r²SCAN+rVV10 run on P-62m TaN(10-10) on R-3m TlBiS2(01-12) finished: closest atomic contact across the interface = 2.38 Å
r²SCAN+rVV10 run on P63/mmc CuS (0001)/Fm-3m Rb2Se (111) finished: closest atomic contact across the interface = 3.26 Å, interface dipole Δ = 2.59 eV
r²SCAN+rVV10 run on R-3c Ga2O3 (0001)/Fd-3m C (111) finished: closest atomic contact across the interface = 2.54 Å
r²SCAN+rVV10 run on F-43m GaSb (100)/I-4 ZnGa2Te4 (100) finished: closest atomic contact across the interface = 2.57 Å
r²SCAN+rVV10 run on I4/mmm Sr2TiO4 (001)/F-43m SiC (100) finished: closest atomic contact across the interface = 1.61 Å
r²SCAN+rVV10 run on I41md TaAs (001)/Pca21 HfO2 (100) finished: closest atomic contact across the interface = 2.20 Å, interface dipole Δ = -0.05 eV
r²SCAN+rVV10 run on I41md NbP (001)/P-3m1 Cs2PtC2 (11-20) finished: closest atomic contact across the interface = 2.49 Å
r²SCAN+rVV10 run on P63/mmc CuS (0001)/P-3c1 Mg4Nb2O9 (0001) finished: closest atomic contact across the interface = 2.07 Å, interface dipole Δ = 0.89 eV
r²SCAN+rVV10 run on I41md NbAs(001) on P63/mmc BN(0001) finished: closest atomic contact across the interface = 3.38 Å, interface dipole Δ = 0.35 eV
r²SCAN+rVV10 run on I41/amd SrCu2O2 (100)/P3221 SiO2 (10-10) finished: closest atomic contact across the interface = 1.64 Å
r²SCAN+rVV10 run on Fm-3m NdTe(100) on F-43m BP(100) finished: closest atomic contact across the interface = 2.41 Å
r²SCAN+rVV10 run on I41md NbAs (001)/I4/mmm Ca4Bi2O (001) finished: closest atomic contact across the interface = 3.23 Å
r²SCAN+rVV10 run on Pnma PtSi(100) on F-43m SiC(111)B finished: closest atomic contact across the interface = 1.86 Å, interface dipole Δ = 0.54 eV
r²SCAN+rVV10 run on Pm-3m TiTc(100) on Cm B4C(010) finished: closest atomic contact across the interface = 2.07 Å, interface dipole Δ = -0.52 eV
r²SCAN+rVV10 run on Pm-3m SrTiO3 (100)/I-4 Cu2ZnSnS4 (100) finished: closest atomic contact across the interface = 1.92 Å
r²SCAN+rVV10 run on Pnma PtSi(100) on P3121 GeO2(10-10) finished: closest atomic contact across the interface = 1.64 Å, interface dipole Δ = -0.57 eV
r²SCAN+rVV10 run on Cmcm ZrSi2 (010)/P21/m NbSe3 (001) finished: closest atomic contact across the interface = 2.55 Å
r²SCAN+rVV10 run on C2/m Ni3Sn4 (001)/F-43m GaSb (100) finished: closest atomic contact across the interface = 2.31 Å, interface dipole Δ = 0.11 eV
r²SCAN+rVV10 run on I41md NbAs (001)/P63/mmc Al5C3N (0001) finished: closest atomic contact across the interface = 2.92 Å, interface dipole Δ = 0.28 eV
r²SCAN+rVV10 run on Amm2 BaTiO3(100) on I4/mmm SrO2(001) finished: closest atomic contact across the interface = 1.93 Å, interface dipole Δ = 0.38 eV
r²SCAN+rVV10 run on P-62m TaN (10-10)/Cmc21 Bi2GeO5 (110) finished: closest atomic contact across the interface = 1.92 Å, interface dipole Δ = 1.81 eV
r²SCAN+rVV10 run on P-6m2 WN(10-10) on Fd-3m MgIn2S4(100) finished: closest atomic contact across the interface = 2.09 Å, interface dipole Δ = 0.08 eV
r²SCAN+rVV10 run on P63/mmc CuS (0001)/P-3m1 Hf2N2S (0001) finished: closest atomic contact across the interface = 2.01 Å, interface dipole Δ = 0.06 eV
r²SCAN+rVV10 run on P3121 AlPO4 (10-10)/P3121 GeO2 (10-10) finished: closest atomic contact across the interface = 1.71 Å
r²SCAN+rVV10 run on P63/mmc CuS (0001)/Pmc21 AlInN2 (010) [wurtzite (10-10)] finished: closest atomic contact across the interface = 2.01 Å, interface dipole Δ = 0.85 eV
r²SCAN+rVV10 run on Fd-3m MgIn2S4 (100)/I-42m NiSi3P4 (100) finished: closest atomic contact across the interface = 2.60 Å
r²SCAN+rVV10 run on P-3m1 PtTe2 (0001)/F-43m BP (111)B finished: closest atomic contact across the interface = 2.02 Å, interface dipole Δ = -0.45 eV
r²SCAN+rVV10 run on P-62m Pd2Si (10-10)/I41/amd CaCrO4 (100) finished: closest atomic contact across the interface = 1.68 Å, interface dipole Δ = -0.59 eV
r²SCAN+rVV10 run on P3121 BiPO4 (10-10)/P21/m V2O5 (001) finished: closest atomic contact across the interface = 2.60 Å